DFT results

MoRu3Ni2 (Amm2); PET-OMat-S (machine-learned potential); bulk modulus 250 GPa